First-principles data

(Mg_Al, V_N) defect pair at the 180° domain wall parallel to (10-10) in hexagonal wurtzite AlN, IDB* (zigzag) domain wall, total defect charge q = +2, defect at x, y, z = (0.333, 0.667, 0) and (0.333, 0.667, -0.5) in the non-polar parent phase cell, one per 93 Å² of wall area, no bowing or kinks during wall motion | r2SCAN+rVV10 (remark: not checked against measurements) | DW migration barrier, defect-free, same wall area 3.109 eV
substitutional lanthanum at the Hf site in the 180° polarization domain wall lying on (100) in Pca2_1 Hf0.5Zr0.5O2, with the tetragonal pattern reversed and the polar layers in register, cations ordered in planes that alternate along c, charge -1, defect at (0, 0, 0) of the non-polar parent's cell, one defect per 51 Å² of wall, wall moving with oxygen crossing the cation plane | r2SCAN+rVV10 (remark: not checked against measurements) | DW migration barrier, defect-free, same wall area 0.112 eV
substitutional gadolinium at the Hf site in the 180° polarization domain wall lying on (100) in Pca2_1 Hf0.5Zr0.5O2, wall propagation with O ions staying in their original cation tetrahedra, tetragonal pattern conserved, in-register polar layers, layer-by-layer cation alternation along the c axis, defect in charge state -1 at (0, 0, 0) of the nonpolar parent phase's cell, 1 defect per 51 Å² of domain wall | LDA on r2SCAN+rVV10 geometries (remark: not checked against measurements; depends on the cell's width) | DW migration barrier, defect-free, same wall area 0.293 eV
substitutional Y on the Zr site with a paired O vacancy at the 180° domain boundary on the (100) plane in polar Pca2₁ ZrO2, with the tetragonal pattern reversed and the polar layers in register, charge +1, defect at (0, 0, 0) and (-0.25, -0.25, 0.25) of the non-polar parent's cell, 3-fold O site, one defect per 51 Å² of wall, wall moving with oxygen crossing the cation plane | PBEsol on r2SCAN+rVV10 geometries (remark: not checked against measurements) | DW migration barrier, defect-free, same wall area 0.086 eV
Hf-site Al at the (011) head-to-tail 90° domain boundary in ferroelectric Pca21 Hf0.5Zr0.5O2, a twin that exchanges b and c, by the operation (a,c,b), cations ordered in planes that alternate along a, charge -1, defect at (0, 0, 0) of the non-polar parent's cell, one defect per 75 Å² of wall, wall moving with oxygen staying in its cation tetrahedron | PBEsol on r2SCAN+rVV10 geometries (remark: not checked against measurements) | DW migration barrier, defect-free, same wall area 0.068 eV
Ti substituting for Al at the 180° domain wall on (21-30) in wurtzite AlN, IDB* inversion domain boundary, kinks every 2½ unit cells, wall step by motion of these kinks, defect charge +1, 1 defect per 82 Å² of wall | PBEsol on r2SCAN+rVV10 geometries (remark: not checked against measurements) | DW migration barrier, defect-free, same wall area 0.940 eV
Zr in place of Nb at the 180° domain wall on (11-20) in R3c LiNbO3, the Y wall, charge -1, defect at (0, 0, 0) of the non-polar parent's rhombohedral cell, one defect per 82 Å² of wall | r2SCAN+rVV10 (remark: not checked against measurements) | DW migration barrier, defect-free, same wall area 0.212 eV
Ca substituting for Ga at the 180° domain wall on (21-30) in wurtzite GaN, IDB* inversion domain boundary, kinks every 2½ unit cells, wall step by motion of these kinks, defect charge -1, 1 defect per 87 Å² of wall | LDA on r2SCAN+rVV10 geometries (remark: not checked against measurements) | DW migration barrier, defect-free, same wall area 1.146 eV
Li substituting for Zn at the 180° domain wall on (10-10) in wurtzite ZnO, IDB*-type inversion domain wall (zigzag), defect in the -1 charge state, areal defect density 1/101 Å⁻², flat-wall migration | r2SCAN on r2SCAN+rVV10 geometries (remark: not checked against measurements) | DW migration barrier, defect-free, same wall area 1.477 eV
Hi⁺ bonded to O at the 180° domain boundary on the (010) plane in polar Pca2₁ Hf0.5Zr0.5O2, wall propagation by O passage through the cation plane, tetragonal mode flipped with zero polar-layer shift (local Pbca stacking), (001)-layered cations, defect charge +1, 4-fold O site at (0.25, 0.25, 0.25) of the nonpolar prototype cell, areal defect density 1/(53 Å²) | r2SCAN+rVV10 (remark: not checked against measurements) | DW migration barrier, defect-free, same wall area 0.743 eV
vacant O site at the (100)-oriented 180° domain wall in tetragonal-phase PbTiO3, biaxially clamped to SrTiO3 along a and b, defect charge state +2, located at (0.5, 0.5, 0) of the paraelectric parent cell, periodic wall area 145 Å² per defect, wall moved without bending | LDA on r2SCAN+rVV10 geometries (remark: not checked against measurements; may not be converged with the cell's length) | DW migration barrier, defect-free, same wall area 0.849 eV
N in place of O at the 180° domain wall on (100) in polar orthorhombic (Pca21) Hf0.5Zr0.5O2, with the tetragonal pattern kept and the polar layers in register, cations ordered in planes that alternate along c, charge -1, defect at (0.25, 0.25, 0.25) of the non-polar parent's cell, 4-fold O site, one defect per 51 Å² of wall, wall moving with oxygen staying in its cation tetrahedron | r2SCAN+rVV10 (remark: not checked against measurements; depends on the cell's width) | DW migration barrier, defect-free, same wall area 0.281 eV
Nb substituting for Ti at the head-to-tail 90° (101) domain wall in tetragonal PbTiO3, one defect per 89 Å² of domain wall, in charge state +1, at reduced coordinates (0.5, 0.5, 0.5) of the nonpolar parent cell | r2SCAN+rVV10 (remark: not checked against measurements; a lower bound) | DW migration barrier, defect-free, same wall area 0.043 eV
Y substituting for Al paired with O substituting for N at the 180° domain wall on (11-20) in wurtzite AlN, armchair inversion domain boundary, charge state +1, defect pair at (0.333, 0.667, 0) and (-0.333, 0.333, 0) in the nonpolar parent cell, wall area 107 Å² per pair, wall kept planar during motion | r2SCAN on r2SCAN+rVV10 geometries (remark: not checked against measurements) | DW migration barrier, defect-free, same wall area 2.048 eV
Ta substituting for Al at the 180° domain wall on (10-10) in wurtzite AlN, IDB*-type inversion domain wall (zigzag), defect in the +2 charge state, areal defect density 1/185 Å⁻², flat-wall migration | LDA on r2SCAN+rVV10 geometries (remark: not checked against measurements) | DW migration barrier, defect-free, same wall area 5.791 eV
Gd in place of Hf at the 180° domain wall on (100) in polar orthorhombic (Pca21) HfO2, with the tetragonal pattern kept and the polar layers in register, charge -1, defect at (0, 0, 0) of the non-polar parent's cell, one defect per 51 Å² of wall, wall moving with oxygen staying in its cation tetrahedron | PBEsol on r2SCAN+rVV10 geometries (remark: not checked against measurements; depends on the cell's width) | DW migration barrier, defect-free, same wall area 0.321 eV
N_O at the 180° (100) domain wall in tetragonal PbTiO3, biaxially clamped to SrTiO3 along a and b, defect charge state -1, located at (0.5, 0.5, 0) of the paraelectric parent cell, periodic wall area 65 Å² per defect, wall moved without bending | LDA on r2SCAN+rVV10 geometries (remark: not checked against measurements; may not be converged with the cell's length) | DW migration barrier, defect-free, same wall area 0.360 eV
Ta in place of Ga at the 180° domain wall on (21-30) in wurtzite GaN, an IDB* with a kink every 2½ cells, whose step moves those kinks, charge +2, one defect per 87 Å² of wall | r2SCAN+rVV10 (remark: not checked against measurements) | DW migration barrier, defect-free, same wall area 1.138 eV
Zr in place of Hf at the 180° domain wall on (010) in polar orthorhombic (Pca21) Hf0.5Zr0.5O2, with the tetragonal pattern kept and the polar layers in register, cations ordered in planes that alternate along c, at -2% biaxial strain across the polar axis, charge 0, defect at (0, 0, 0) of the non-polar parent's cell, one defect per 53 Å² of wall, wall moving with oxygen staying in its cation tetrahedron | LDA on r2SCAN+rVV10 geometries (remark: not checked against measurements) | DW migration barrier, defect-free, same wall area 0.204 eV
vacancy of O at the 180° domain wall on (11-20) in R3c LiNbO3, wall of Y type, charge +2, defect at (0.625, 0.875, 0.25) in the non-polar parent phase's rhombohedral cell, coverage of one defect per 82 Å² of wall | PBEsol on r2SCAN+rVV10 geometries (remark: not checked against measurements) | DW migration barrier, defect-free, same wall area 0.172 eV
Al in place of Zr paired with a vacancy of O at the 180° domain wall on (100) in polar orthorhombic (Pca21) ZrO2, with the tetragonal pattern reversed and the polar layers in register, charge +1, defect at (0, 0, 0) and (0.25, -0.25, -0.25) of the non-polar parent's cell, 3-fold O site, one defect per 51 Å² of wall, wall moving with oxygen crossing the cation plane | HSE06 on r2SCAN+rVV10 geometries (remark: not checked against measurements) | DW migration barrier, defect-free, same wall area 0.079 eV
B substituting for Al at the 180° domain wall on (10-10) in wurtzite AlN, IDB* in the zigzag orientation, +4% equibiaxial strain transverse to the polarization, 0 charge state, 94 Å² of boundary per defect, propagation restricted to a planar wall | r2SCAN on r2SCAN+rVV10 geometries (remark: not checked against measurements) | DW migration barrier, defect-free, same wall area 2.039 eV
Hf substituting for Al at the 180° domain wall on (10-10) in wurtzite AlN, IDB*-type inversion domain wall (zigzag), defect in the +1 charge state, areal defect density 1/93 Å⁻², flat-wall migration | LDA on r2SCAN+rVV10 geometries (remark: not checked against measurements) | DW migration barrier, defect-free, same wall area 2.976 eV
substitutional yttrium at the Hf site in the 180° polarization domain wall lying on (010) in Pca2_1 HfO2, with the tetragonal pattern kept and the polar layers in register, at -1% biaxial strain across the polar axis, charge -1, defect at (0, 0, 0) of the non-polar parent's cell, one defect per 53 Å² of wall, wall moving with oxygen staying in its cation tetrahedron | HSE06 on r2SCAN+rVV10 geometries (remark: not checked against measurements) | DW migration barrier, defect-free, same wall area 0.193 eV
(Sc_Al, V_N) defect pair at the 180° domain wall parallel to (10-10) in hexagonal wurtzite AlN, IDB* (zigzag) domain wall, total defect charge q = +1, defect at x, y, z = (0.333, 0.667, 0) and (0.333, 0.667, -0.5) in the non-polar parent phase cell, one per 93 Å² of wall area, no bowing or kinks during wall motion | r2SCAN+rVV10 (remark: not checked against measurements) | DW migration barrier, defect-free, same wall area 3.109 eV
Mg substituting for Ga at the 180° domain wall on (10-10) in wurtzite GaN, IDB*-type inversion domain wall (zigzag), defect in the -1 charge state, areal defect density 1/99 Å⁻², flat-wall migration | HSE06 on r2SCAN+rVV10 geometries (remark: not checked against measurements) | DW migration barrier, defect-free, same wall area 3.425 eV
missing O atom at the (010) 180° domain wall of ferroelectric orthorhombic HfO2 (space group Pca2₁), with the tetragonal pattern reversed and the polar layers in register, which is locally Pbca, charge +2, defect at (0.25, 0.75, 0.25) of the non-polar parent's cell, 3-fold O site, one defect per 53 Å² of wall, wall moving with oxygen staying in its cation tetrahedron | PBEsol on r2SCAN+rVV10 geometries (remark: not checked against measurements) | DW migration barrier, defect-free, same wall area 1.937 eV
substitutional silicon at the Hf site in the 180° polarization domain wall lying on (010) in Pca2_1 Hf0.5Zr0.5O2, with the tetragonal pattern kept and the polar layers in register, cations ordered in planes that alternate along c, at -2% biaxial strain across the polar axis, charge 0, defect at (0, 0, 0) of the non-polar parent's cell, one defect per 53 Å² of wall, wall moving with oxygen staying in its cation tetrahedron | HSE06 on r2SCAN+rVV10 geometries (remark: not checked against measurements) | DW migration barrier, defect-free, same wall area 0.098 eV
Be in place of Ga at the 180° domain wall on (10-10) in wurtzite GaN, the zigzag inversion boundary IDB*, charge -1, one defect per 99 Å² of wall, wall moving held flat | PBEsol on r2SCAN+rVV10 geometries (remark: not checked against measurements) | DW migration barrier, defect-free, same wall area 3.305 eV
substitutional nitrogen at the O site in the 180° polarization domain wall lying on (100) in Pca2_1 ZrO2, with the tetragonal pattern reversed and the polar layers in register, charge -1, defect at (0.25, 0.25, 0.25) of the non-polar parent's cell, 4-fold O site, one defect per 51 Å² of wall, wall moving with oxygen crossing the cation plane | r2SCAN on r2SCAN+rVV10 geometries (remark: not checked against measurements) | DW migration barrier, defect-free, same wall area 0.071 eV
substitutional La on the Hf site with a paired O vacancy at the 180° domain boundary on the (100) plane in polar Pca2₁ HfO2, with the tetragonal pattern reversed and the polar layers in register, charge +1, defect at (0, 0, 0) and (0.25, -0.25, 0.25) of the non-polar parent's cell, 3-fold O site, one defect per 51 Å² of wall, wall moving with oxygen crossing the cation plane | PBEsol on r2SCAN+rVV10 geometries (remark: not checked against measurements) | DW migration barrier, defect-free, same wall area 0.103 eV
C substituting for N at the 180° domain wall on (21-30) in wurtzite AlN, IDB*-type domain wall, kink period 2½ cells, stepping by propagation of existing kinks, biaxially strained -2% normal to the polar direction, charge -1, one defect for every 81 Å² of wall | LDA on r2SCAN+rVV10 geometries (remark: not checked against measurements) | DW migration barrier, defect-free, same wall area 1.209 eV